First-principles data

Q: What does r2SCAN+rVV10 shifted to the HSE06 gap give for Ge2SeS [Pmc21]?
A: The static refractive index n(0) is 3.39, the ε_inf is 11.5, the optical constant n at 589 nm is 4.26, the Δn(λ → ∞) is 0.058, the double refraction for 589 nm light is 0.351 and the photon energy at which the direct absorption coefficient reaches 1 μm⁻¹ is 2.01 eV.

Q: What does r2SCAN+rVV10 give for CsYbInTe3 [Cmcm, no. 63]?
A: The average volume per atom is 38.3 Å^3/atom.

Q: What does r2SCAN+rVV10 give for BaCuBr3 [P21/c]?
A: The energy above hull (E_hull) is 23 meV atom⁻¹, the cohesive energy of the solid is 3.81 eV/atom and the density ρ is 4.97 g/cm³.

Q: What does r²SCAN give for SrCaPt8B2 [P6/mmm]?
A: The CIELAB lightness L* is 80, the color coordinate a* is 0.00, the CIELAB b* is 6 and the chroma (C*_ab) is 6.